{"formula": "Co4PtPdNi2", "sg": "No. 65", "case": "under 10 GPa pressure", "xc": "PET-OMat-S (machine-learned potential)", "V/N [Å³ per atom]": 11.3}
{"formula": "RbLiGeF6", "sg": "No. 149", "xc": "r2SCAN", "remark": "doubtful", "reciprocal of the direction-averaged inverse hole effective mass [m0]": 7.916}
{"formula": "Cu2Hf3Si4", "sg": "No. 12", "xc": "r2SCAN", "V/N [Å³ per atom]": 15.3}
{"formula": "GaIn3N3As", "sg": "P3m1", "xc": "PBEsol", "elastic stiffness c44 [GPa]": 16.65, "Poisson's ratio (Hill)": 0.377, "longitudinal sound velocity v_l (polycrystalline) [km/s]": 4.679, "transverse wave speed c_T in a polycrystalline solid [km/s]": 2.082, "Debye temperature from elastic constants [K]": 272.3}
{"formula": "Ga5N2PAs2", "sg": "No. 160", "case": "-0.8% isotropic strain within the (0001) plane", "xc": "r2SCAN", "ε_⊥ (normal to the (0001) plane) [%]": 0.390}
{"formula": "SrPdH6", "sg": "No. 166", "xc": "WC", "ΔH_f [eV atom⁻¹]": -0.32}
{"formula": "BaBi2S4", "sg": "No. 63", "xc": "PBEsol", "median optical transition energy [eV]": 3.336}
{"formula": "CsBi4Te6", "sg": "C2/m", "case": "+2% biaxial strain in the (100) plane", "xc": "r2SCAN", "conduction-band effective mass [m0]": 0.31}
{"formula": "Fe3Al2Si", "sg": "P-3m1", "xc": "WC", "D(E) averaged from about 0.2 eV below to about 0.2 eV above E_F [states/eV per atom]": 1.015, "maximum local spin moment [μ_B]": 0.000}
{"formula": "Mg2HgZn2Te5", "sg": "R3m", "xc": "PBEsol", "V/N [Å³ per atom]": 31.4}
{"formula": "Ti2CrIr2NiGa2", "sg": "No. 115", "xc": "r2SCAN", "remark": "doubtful", "longitudinal sound velocity v_l (polycrystalline) [km/s]": 5.021, "transverse wave speed c_T in a polycrystalline solid [km/s]": 2.340, "Debye temperature from elastic constants [K]": 327.3}
{"formula": "MgSnN2", "sg": "No. 166", "xc": "r2SCAN", "reciprocal of the direction-averaged inverse hole effective mass [m0]": 0.941, "isotropic shear modulus μ (Hill approximation) [GPa]": 130.7, "isotropic Young's modulus in the Voigt–Reuss–Hill (VRH) scheme [GPa]": 314.7, "elastic stiffness c11 [GPa]": 412.1, "elastic stiffness c12 [GPa]": 96.79}
{"formula": "BaYNaTe3", "sg": "Cmcm", "case": "on the lattice of BaYAgTe3", "xc": "AM05", "calculated smallest valence-to-conduction band gap at the same k-point [eV]": 0.954}
{"formula": "C2F6Hg2O6Se2", "sg": "No. 2", "case": "under 1.5 GPa pressure", "xc": "DD-r²SCANH", "calculated E_gap [eV]": 5.82}
{"formula": "Ti5Cu6Al", "sg": "No. 71", "case": "-0.8% isotropic strain within the (010) plane", "xc": "r2SCAN", "magnetization M [Bohr magnetons per atom]": 0.38}
{"formula": "CdSb4Te7", "sg": "No. 164", "xc": "HSE06", "remark": "doubtful: it includes the strain energy of another functional's geometry", "ΔH_f [eV atom⁻¹]": -0.17}
{"formula": "IrCo5Ni", "sg": "No. 65", "case": "+2% isotropic strain within the (100) plane", "xc": "r2SCAN", "magnetization M [Bohr magnetons per atom]": 1.53}
{"formula": "chalcopyrite AgAlTe2", "case": "-3% isotropic strain within the (100) plane", "xc": "HSEsol", "calculated E_gap [eV]": 2.04, "expt.": "unstrained AgAlTe2 (chalcopyrite, I-42d): band gap 2.27 eV (direct)"}
{"formula": "Ba2AlGeP", "sg": "No. 11", "xc": "SG4", "lowest zone-center optical phonon frequency (negative if imaginary) [1/cm]": 46.39}
{"formula": "Nb", "sg": "Im-3m", "xc": "rev-vdW-DF2", "D(E) averaged from about 0.2 eV below to about 0.2 eV above E_F [states/eV per atom]": 1.585, "average electron speed at the Fermi level [10⁵ m/s]": 5.425}
{"formula": "cubic perovskite SmNiO3", "case": "initialized in Pm-3m symmetry", "xc": "rVV10+U+SOC", "D(E) averaged from about 0.2 eV below to about 0.2 eV above E_F [states/eV per atom]": 0.108, "maximum local spin moment [μ_B]": 4.864, "max. abs. orbital moment on a single atom [μ_B]": 1.479}
{"formula": "Cs2PdF3Br", "sg": "No. 38", "case": "-0.75% isotropic strain within the (001) plane", "xc": "PBEsol", "V/N [Å³ per atom]": 25.4}
{"formula": "BaAgNaSe2", "sg": "No. 67", "case": "using the BaAgCuSe2 cell parameters", "xc": "PBEsol", "transverse wave speed c_T in a polycrystalline solid [km/s]": 1.994, "Debye temperature from elastic constants [K]": 233.4}
{"formula": "Ga4Al3P3As4", "sg": "No. 44", "xc": "BLYP+D3(BJ)", "reciprocal of the direction-averaged inverse hole effective mass [m0]": 0.233}
{"formula": "Sn4TeS7", "sg": "R3m", "xc": "rev-vdW-DF2", "ΔH_f [eV atom⁻¹]": -0.19}
{"formula": "TiOF", "sg": "P41212", "xc": "WC", "magnetization M [Bohr magnetons per atom]": 0.33}
{"formula": "Na2H4InO4Br", "sg": "No. 129", "case": "using the Na2H4InO4Cl cell parameters", "xc": "GW (G0W0 from r²SCAN)", "calculated E_gap [eV]": 6.12}
{"formula": "Co3Cu3C2", "sg": "R32", "xc": "MGGAC", "D(E) averaged from about 0.2 eV below to about 0.2 eV above E_F [states/eV per atom]": 0.487, "degree of spin polarisation around E_F [%]": -38.89, "maximum local spin moment [μ_B]": 0.909}
{"formula": "Ca3BeN2O", "sg": "No. 123", "xc": "HISS", "lowest zone-center optical phonon frequency (negative if imaginary) [1/cm]": 129.5}
{"formula": "HfPtO4", "sg": "No. 65", "xc": "PBEsol", "Debye temperature from elastic constants [K]": 425.1}
{"formula": "Ta5Co4Mo", "sg": "P4/mmm", "xc": "PET-OMat-S (machine-learned potential)", "V/N [Å³ per atom]": 15.0}
{"formula": "Hf4MnRu", "sg": "No. 59", "xc": "PET-OMat-S (machine-learned potential)", "ΔH_f [eV atom⁻¹]": -0.29}